DFT results

Within DFT-HSE06, LiY8Cu3P4O8 (P6_3mc) is found to have a calculated E_gap with SO coupling of 1.21 eV.
Mg8Cd7PbSn16P32 (P-4) was studied in HSEsol, where its calculated E_gap with SO coupling equals 0.70 eV, its ρ equals 4.25 g/cm³ and its E_compound − E_competing phases equals 31 meV atom⁻¹.
Within DFT-HSE06, Sr4CuTa3O12 (P21/c) is found to have a calculated E_gap with SO coupling of 1.31 eV.
Within DFT-HSE06, TlHo2(AsO4)3 (I4_1/a) (remark: 4f levels left out) is found to have a calculated E_gap with SO coupling of 3.49 eV.